[r²SCAN+rVV10//rev-vdW-DF2] BNB* → BN* + B* on Ir(211) (remark: not checked against measurements): reaction energy (each species adsorbed separately) = -0.81 eV
[optB88-vdW//rev-vdW-DF2] Ta(HCl)NCl4 adsorbed on the nitrogen-terminated (10-11) face of epsilon-phase TaN (remark: the same calculation in rev-vdW-DF2 missed its lab check; some starts fell apart, so it may be short-lived): formation energy (against Ta(s), HCl(g), NH3(g) and H2(g)) = -7.93 eV
[rev-vdW-DF2//r²SCAN+rVV10] otherwise H-covered Si(001) with a (2×1) reconstruction, reaction Cl* + H* → HCl(g) (recombinative desorption) at the two atoms of one dimer (Si-Cl and Si-H), 2.36 nm² slab cell (remark: not checked against measurements): reaction energy (to the separated products) = 2.82 eV
[rev-vdW-DF2//r²SCAN+rVV10] hydroxylated rutile SnO2(110), with 4.7 terminal OH and 4.7 bridging OH per nm², after adsorbing 0.8 HF per nm², removal of one surface atom as H2O(g), 1.29 nm² cell (remark: not checked against measurements; an upper bound; sensitive to the slab's thickness): removal energy (at the easiest site found, with any ligands taken from the surface) = 0.59 eV
[HSE06-D3(BJ)//r²SCAN+rVV10] clean Si(001)-2×1, with one Sn atom in the nearest like top site that isn't bonded to the site, reaction BH3(g) → BH2* + H* (dissociative adsorption) at the two atoms of one dimer (bare Si and bare Si), 2.36 nm² cell (remark: r2SCAN+rVV10 missed its lab check on barriers): activation barrier (from the adsorbed state) = 0.10 eV, transition-state energy (relative to the separated reactants) = -2.02 eV, reverse barrier = 0.01 eV
[transition-state theory on r²SCAN+rVV10] organosilicate glass (SiCOH) with 25% of the bridging O atoms replaced by CH2 (Si32C16O48H32 supercell), reaction Si-O + HBr → Si-Br + H-O of one molecule with one Si-O bond, a single typical 1.6 Å bond between the attacked Si (bound to 4 O) and the leaving O (bound to 2 Si, bond angle 158°) (remark: not checked against measurements; the glass is a bond-switching model; the attacked bond doesn't fully break; no tunnelling or back reaction): log10 of the prefactor in s⁻¹ (including the zero-point term, 25 °C) = 11.0, log10 of the rate constant in s⁻¹ (once the molecule is beside the bond, 400 °C) = -3.4, log10 of the rate per bond in s⁻¹ (in equilibrium with the gas at 1 bar, 400 °C) = -7.7, log10 of the prefactor in s⁻¹ (including the zero-point term, 400 °C) = 11.7, log10 of the rate constant in s⁻¹ (once the molecule is beside the bond, 900 °C) = 3.3, log10 of the rate per bond in s⁻¹ (in equilibrium with the gas at 1 bar, 900 °C) = -1.9
[B2GP-PLYP-D3(BJ)//ωB97X-D3(BJ)] gas-phase DEA reaction NiI2 + e⁻ → NiI⁻ + I (remark: not checked against measurements; a ground state's spin is unsure; an electronic state is unsure): thermochemical threshold energy at 0 K = 1.37 eV
[r²SCAN+rVV10] H-covered Si(001)-2×1, with its top three layers of Ge, reaction H* + H* → H2(g) (recombinative desorption) at neighbouring atoms of two dimers in one row (Ge-H and Ge-H), 2.36 nm² slab cell (remark: not checked against measurements): reaction energy (to the separated products) = 1.68 eV, reaction energy (to the adsorbed products, before desorption) = 1.69 eV, desorption energy of the gaseous product = -0.01 eV